* Cr₃V₅ in P4/mmm: SevenNet-l3i5 (machine-learned potential) (remark: without LO-TO splitting) top zone-centre optical mode 286 cm-1